First-principles data

At the PBE0@PBE level, Mo4S3Se5 (space group P3m1) (-0.8% biaxial strain in the (0001) plane) shows a computed E$_{gap}$ of 1.59 eV.

According to PBE0@PBE, an isolated sheet of Mo$_2$Se$_3$Te has a computed smallest direct gap of 2.446 eV.